Computed values

r2SCAN meta-GGA gives ScNiPtGa (P-3m1) a hyperbolic bandwidth of 0.00 eV and a mean imaginary dielectric constant ε₂ due to interband transitions at wavelengths of 800 to 2500 nm of 34.
r2SCAN meta-GGA gives Y2Pt3Al4Ge (P-4m2) a hyperbolic bandwidth of 0.00 eV and a mean imaginary dielectric constant ε₂ due to interband transitions at wavelengths of 800 to 2500 nm of 36.
r2SCAN meta-GGA predicts that BaLa2Ag3 (P4/mmm) has a hyperbolic bandwidth of 0.00 eV and a mean imaginary dielectric constant ε₂ due to interband transitions at wavelengths of 800 to 2500 nm of 23.
r2SCAN meta-GGA predicts that tetragonal In2Ca2Sr2N (I41/amd) has a hyperbolic bandwidth of 0.18 eV and a mean imaginary dielectric constant ε₂ due to interband transitions at wavelengths of 800 to 2500 nm of 11.
r2SCAN meta-GGA gives hexagonal In2Rh3Ba (P6/mmm) a hyperbolic bandwidth of 0.00 eV and a mean imaginary dielectric constant ε₂ due to interband transitions at wavelengths of 800 to 2500 nm of 31.
r2SCAN meta-GGA predicts that rhombohedral Al2Zn3 (R-3m) has a hyperbolic bandwidth of 0.00 eV and a mean imaginary dielectric constant ε₂ due to interband transitions at wavelengths of 800 to 2500 nm of 68.
r2SCAN meta-GGA predicts that tetragonal Ga3Au4CaBa2 (P-4m2) has a hyperbolic bandwidth of 0.00 eV and a mean imaginary dielectric constant ε₂ due to interband transitions at wavelengths of 800 to 2500 nm of 39.
r2SCAN meta-GGA predicts that hexagonal In2Pt3Ca (P6/mmm) has a hyperbolic bandwidth of 0.00 eV and a mean imaginary dielectric constant ε₂ due to interband transitions at wavelengths of 800 to 2500 nm of 32.
r2SCAN meta-GGA predicts that tetragonal SnGa2Rh5Ca2 (P4/mbm) has a hyperbolic bandwidth of 0.00 eV and a mean imaginary dielectric constant ε₂ due to interband transitions at wavelengths of 800 to 2500 nm of 27.
r2SCAN+rVV10 predicts that monoclinic Bi2SnIn6 (C2/m) has a hyperbolic bandwidth of 0.00 eV and a mean imaginary dielectric constant ε₂ due to interband transitions at wavelengths of 800 to 2500 nm of 78.
r2SCAN meta-GGA predicts that tetragonal Pt8Te (I4/mmm) has a hyperbolic bandwidth of 0.00 eV and a mean imaginary dielectric constant ε₂ due to interband transitions at wavelengths of 800 to 2500 nm of 76.
r2SCAN meta-GGA gives tetragonal Zn2Mg6Sr (P4/mmm) a hyperbolic bandwidth of 0.00 eV and a mean imaginary dielectric constant ε₂ due to interband transitions at wavelengths of 800 to 2500 nm of 40.